Calculated properties

formula	space group	system	method	remark	result
amorphous InGaZnO_x (In/Ga/Zn molar ratio 10/1/1)	-	O atom (bonded to 4 In; 3.79 Å from the defect) at an O vacancy holding two H (charge 0; as two H on metals; the missing O was bonded to 3 In and 1 Zn; nearest metals In at 2.1 Å, In at 2.2 Å, Zn at 2.3 Å, In at 3.1 Å and In at 3.2 Å)	r2SCAN meta-GGA	not checked against measurements; a learned potential made the glass; with the core hole its sign may differ	initial-state chemical shift of the O 1s binding energy from its mean in the defect-free film 0.45 eV; initial-state O 1s core-level shift (CLS) from the same atom's binding energy in the pristine structure -0.29 eV
third transition state in the aqueous cleavage of the Si-N bond of Si(NHSiH3)3-NH2 (a cluster model of silicon nitride) by HF with HCl	-	3 further explicit waters, etchant at 1 mol/L, its parts already together, associative path; at this point: Si-N breaks	B3LYP-D4/C-PCM	-	Si-N bond distance (bond to the leaving group) 2.778 Å; imaginary frequency magnitude 77 cm⁻¹
4H-SiC	P63mc, #186	tantalum incorporated on the silicon sublattice (Ta(Si)), energetically preferred configuration in each charge state	DD-r2SCAN	not checked against measurements	trap level Et − Ev (0/+) 2.65 eV; pressure dependence of the (+1/0) level above EV, d(ET − EV)/dP 8 meV/GPa; shift per unit pressure of the (+1/0) trap depth measured from the conduction band edge, EC − ET -5 meV/GPa
bare Si(111), with adatoms and rest atoms (2×2)	-	surface Si atom (bonded to 4 Si; 1.3 Å below the surface's top heavy atom; one of 9 alike)	PBEsol ΔSCF on r2SCAN+rVV10 geometries	the real surface's full reconstruction is left out	vacuum-referenced Si 2p3/2 core-level binding energy calibrated against one experimental peak 104.29 eV; Si 2p3/2 core-level shift with respect to the substrate line 0.07 eV
amorphous SiO2 surface with an OH density of 4.1 nm⁻²	-	reaction O-[C4H12NSi]* + HfCp(OMe)3 → O-Hf(C5H5)(OMe)2* + [C4H12NSi]OMe (HfCp(OMe)3 = (cyclopentadienyl)trimethoxohafnium) at a full inhibitor layer of bis(dimethylamino)dimethylsilane (bound by SiMe2(NMe2)2 + H* → SiC4H12N* + C2H7N; 2.1 per nm²), 1.45 nm² periodic slab model	optB88-vdW//r2SCAN+rVV10	not checked against measurements; an unconfirmed saddle; one patch of a glass that a learned potential made; the slab has a lower form	ETS relative to the separated reactants 0.72 eV; surface reaction barrier starting from the adsorbed state 1.76 eV
polar orthorhombic (Pca21) Hf0.5Zr0.5O2 with Lu on 6.25% of the cation sites and compensating vacancies on 1.56% of the O sites	-	(001)-oriented film at 0% biaxial strain, single Hf15Zr15Lu2O63 special quasirandom structure	r2SCAN+rVV10	-	mean Bader net atomic charge on lutetium 2.21 e; mean Bader net atomic charge on hafnium 2.73 e; mean Bader net atomic charge on zirconium 2.69 e; mean Bader net atomic charge on oxygen -1.36 e
InGaZnO4 quenched into the amorphous state at 270 K ps⁻¹	-	In atom (bonded to 6 O at 2.10 to 2.56 Å), sample 1, generated by quenching, no defect introduced	r2SCAN with semicore states	such values missed their lab check, which had only other elements; a learned potential made the glass	¹¹⁵In quadrupole coupling C_Q (eQV_zz/h) 201 MHz
NH2/NH-terminated amorphous Si3N4 (4.3 NH2/nm², 4.3 NH/nm²)	-	reaction [C4H10O3Si]H* + Ru(EtCp)2 → [C4H10O3Si]Ru(EtCp)* + EtCpH (Ru(EtCp)2 = bis(ethylcyclopentadienyl)ruthenium) at a full inhibitor layer of butyltrihydroxysilane (bound by Si(nBu)(OH)3 + NH2* → SiC4H11O3* + NH3; 3.4 per nm²), 1.16 nm² surface unit cell, gas-phase pressure of 10 Pa	transition-state theory on HSE06-D3(BJ)//r2SCAN+rVV10	not checked against measurements; its edge-sharing tetrahedra may be unusually reactive; one patch of a glass that a learned potential made; the slab has a lower form; with estimated vibrations	Arrhenius activation energy of the surface reaction starting from the adsorbed state at 250 °C 3.30 eV; log10 of the surface reaction rate constant relative to the adsorbed state, k in s⁻¹, T = 250 °C -18.9; lg(k_rev/s⁻¹), T = 250 °C 7.1; Arrhenius activation energy for product desorption into the gas phase at 250 °C 0.52 eV; log10(k_des/s⁻¹) of the gaseous product at 250 °C 10.8; log10 of the reactive sticking coefficient at 250 °C -29.3
SiH3N(CH3)2 + SiH2I2 → SiH3I + SiH2IN(CH3)2 ligand-exchange transition state in the gas phase	-	S = 0 pathway	ωB97X-D3(BJ)	-	length of the Si-N bond being cleaved 1.98 Å; breaking-bond Si-N MBO 0.67; length of the Si-I bond being cleaved 2.91 Å; breaking-bond Si-I MBO 0.42; length of the forming Si–I bond 2.76 Å; forming-bond Si-I Mayer BO 0.62
Mo	Im-3m	randomly placed P atoms on Mo sites, 6.0 per 100 lattice sites	DFT (PBEsol)	-	root mean square deviation (RMSD) of atomic positions from the lattice sites 0.05 Å; largest principal strain against the perfect crystal at equal volume (in any cell, uncertain by up to 2 points) 0.3 %
sapphire (Al2O3)	-	oxygen self-interstitial (O(i)), q = +1, point group C1	r2SCAN meta-GGA	-	d(O–O) at the defect 1.363 Å; total spin moment m_spin 1 μ_B
surface decomposition of MoO2Cl* to MoO2* + Cl* on the Si termination of tetragonal-phase MoSi2(112)	-	-	harmonic transition-state theory on RPBE//rev-vdW-DF2	the surface itself rearranges	log10 of the rate constant of the forward reaction in s⁻¹ at 200 °C 8.4; log10 of the rate constant of the forward reaction in s⁻¹ at 300 °C 9.1; log10 of the rate constant of the forward reaction in s⁻¹ at 400 °C 9.6; 300 °C reverse rate constant per site at unit coverages, log10(k/s⁻¹) 5.2